Relaxed structures from a DFT study of the reaction SiH3Cl* → SiH2Cl* + H* on Si-terminated TaSi2(10-12) precovered with 7.9 Br per nm²

They can include metastable forms and reference structures, such as a clean host or a free molecule. Learned potentials proposed many of the starting structures, and made any amorphous part.

A slab (Br12Si60Ta27), relaxed in rev-vdW-DF2 with the first 45 atoms held:
99
Lattice="14.3049 0 0 -4.6427 10.6756 0 0 0 25" pbc="T T F"
Si 10.787 1.638 6
Si 6.519 2.264 6.038
Si -0.298 5.197 6
Si 9.74 5.822 6.038
Si 2.923 8.755 6
Si -1.344 9.381 6.038
Si 13.721 0.529 6.488
Si 2.636 4.087 6.488
Si 5.857 7.646 6.488
Ta 8.317 0.564 6.88
Si 4.068 1.101 6.86
Ta 11.538 4.123 6.88
Si 7.289 4.66 6.86
Ta 0.454 7.681 6.88
Si 10.509 8.218 6.86
Ta 0.257 3.004 7.31
Ta 3.478 6.563 7.31
Ta 6.698 10.121 7.31
Ta 1.67 0.107 7.74
Ta 4.891 3.665 7.74
Ta 8.112 7.224 7.74
Si 9.069 3.049 7.759
Si -2.015 6.607 7.759
Si 1.205 10.166 7.759
Si 12.182 1.921 8.132
Si 1.098 5.48 8.132
Si 4.319 9.038 8.132
Si 6.761 2.045 8.581
Si 2.493 2.671 8.62
Si 9.981 5.604 8.581
Si 5.714 6.229 8.62
Si -1.103 9.162 8.581
Si 8.935 9.788 8.62
Si 9.695 0.936 9.069
Si -1.389 4.494 9.069
Si 1.831 8.053 9.069
Si 0.042 1.508 9.442
Si 3.263 5.067 9.442
Si 6.483 8.625 9.442
Ta 4.291 0.971 9.461
Ta 7.512 4.53 9.461
Ta 10.733 8.088 9.461
Ta 10.536 3.411 9.891
Ta -0.548 6.97 9.891
Ta 2.672 10.528 9.891
Ta 11.95 0.518 10.271
Si 5.045 3.454 10.305
Ta 0.852 4.089 10.311
Si 8.262 7 10.317
Ta 4.098 7.62 10.335
Si -2.773 10.574 10.347
Si 8.182 2.313 10.693
Si 11.33 5.882 10.676
Si 0.271 9.433 10.7
Si 2.689 2.428 11.132
Si 4.938 10.21 11.126
Si 12.806 3.107 11.158
Si 1.728 6.679 11.2
Si 9.142 9.567 11.206
Si 5.881 6.006 11.306
Si 5.695 1.335 11.702
Si 8.861 4.908 11.749
Si -2.208 8.466 11.831
Ta 6.765 8.549 11.945
Ta 0.272 1.441 12.03
Ta 3.484 4.882 11.985
Si 2.444 8.989 12.046
Si 10.409 1.888 12.135
Si -0.922 5.464 12.062
Ta 6.508 3.748 12.42
Ta 9.748 7.347 12.395
Ta 3.299 0.249 12.555
Si 12.231 0.34 12.85
Ta 7.991 0.774 12.801
Ta 11.106 4.383 12.791
Ta 0.084 7.94 12.861
Si 1.129 5.155 12.992
Si 4.473 8.142 12.979
Si 4.162 2.688 13.198
Si -3.745 9.931 13.17
Si 7.399 6.329 13.277
Si 8.785 3.109 13.491
Si 0.996 10.283 13.47
Si 12.845 2.656 13.734
Si 1.762 2.948 13.734
Si -2.286 6.649 13.731
Si 5.482 10.231 13.837
Br 3.946 6.259 14.311
Br 9.474 8.72 14.828
Br 5.605 3.355 15.016
Br 0.902 7.552 15.23
Br -1.776 10.416 15.158
Br 6.946 0.239 15.286
Br 9.938 3.996 15.277
Br 7.24 6.366 15.567
Br 12.949 2.004 15.927
Br 1.969 3.278 15.986
Br -2.255 6.605 16.019
Br 5.778 9.846 16.057
